Calculated properties

| Compound | System | Functional | Remark | Harmonic vibrational frequency of the band's lowest mode [cm^-1] | Harmonic vibrational frequency of the band's highest mode [cm^-1] |
|---|---|---|---|---|---|
| adsorbate-free Si(100) with tilted dimers in a p(2×2) arrangement | band of the rock of CH3 bonded to N (mixed with the rock of CH3 bonded to C; the lower in wavenumber of 2 such; 7 modes per cell) at the reacting site after the step Hf(NEtMe)4 → Hf(NEtMe)3* + NEtMe*, in-plane cell area of 1.2 nm² | r2SCAN+rVV10 | the product may have lower forms | 1090 | 1139 |
| α-cristobalite SiO₂(101) surface with 4.9 single silanol groups per nm² | band of the Si-O stretch of OH bonded to Si (mixed with the bend of OH bonded to Si; motion of the slab's own bonds; the lower in wavenumber of 2 such; 2 modes per cell) at the reacting site before the step O-MoCl4* + H2O → O-MoCl3(OH)* + HCl (earlier: MoCl5 binds at O-H and loses Cl as HCl), in-plane cell area of 1.6 nm² | r2SCAN+rVV10 | such values missed their lab check in r2SCAN+rVV10 | 898 | 907 |